DFT results

Task: estimate the r2SCAN result for RhFeSb₄ (space group P2/m).
Answer: heat of formation -0.20 eV atom⁻¹